Q: What does optB86b-vdW give for hexagonal Zr2Si (space group No. 189)?
A: The density of states N(E) averaged over approximately EF ± 0.2 eV is 0.792 states/eV per atom.

Task: estimate the r²SCAN result for hexagonal WVTiC3 (space group No. 174).
Answer: density of states N(E) averaged over approximately EF ± 0.2 eV 0.421 states/eV per atom, spin polarisation near the Fermi level 6.43 % and highest spin magnetic moment among all atomic sites 0.851 Bohr magnetons